First-principles data

r2SCAN predicts that MgCuRb2F6 (P4/mmm, #123) has a magnetisation μ0M of 0.086 T and a Fermi-level spin polarization of -100 %.

r2SCAN+U+rVV10 predicts that CrRbH2F6 (C2/c, #15) has a magnetisation μ0M of 0.27 T.

r2SCAN predicts that Pd2Ni5Co2 (C2/m, #12) has a magnetisation μ0M of 0.90 T and a Fermi-level spin polarization of -72 %.

r2SCAN gives Ni3CrS4 (P-43m) a magnetisation μ0M of 0.15 T and a Fermi-level spin polarization of -73 %.

r2SCAN predicts that Ti3MnTe6 (R-3, #148) has a magnetisation μ0M of 0.13 T and a Fermi-level spin polarization of -84 %.

r2SCAN gives Zn6AgMn (P4/mmm, #123) a magnetisation μ0M of 0.35 T and a Fermi-level spin polarization of -27 %.

r2SCAN gives Co6Ge2P (P-62m, #189) a magnetisation μ0M of 0.62 T and a Fermi-level spin polarization of -52 %.

r2SCAN gives Pd2Rh5Cr (I4/mmm, #139) a magnetisation μ0M of 0.051 T and a Fermi-level spin polarization of 33 %.

r2SCAN+U gives double perovskite IrNiLa2O6 a magnetisation μ0M of 0.094 T.

r2SCAN+U predicts that Ce5C2Cl9 (P-1, #2) has a magnetisation μ0M of 0.030 T.

r2SCAN gives Mn2ZrAl (Fm-3m) a magnetisation μ0M of 1.03 T and a Fermi-level spin polarization of -26 %.

r2SCAN predicts that ZrCe5N6 (C2/m, #12) has a magnetisation μ0M of 0.21 T and a Fermi-level spin polarization of 57 %.

r2SCAN predicts that Pt3Pd2Ni4 (C2/m, #12) has a magnetisation μ0M of 0.51 T and a Fermi-level spin polarization of -66 %.

r2SCAN+U+rVV10 gives CrCaNaCl6 (P-31c, #163) a magnetisation μ0M of 0.16 T.

r2SCAN+U gives PuU4O10 (R-3m, #166) a magnetisation μ0M of 0.69 T and a Fermi-level spin polarization of 100 %.

r2SCAN gives Pt4PdCo4 (I4/mmm, #139) a magnetisation μ0M of 0.91 T and a Fermi-level spin polarization of -38 %.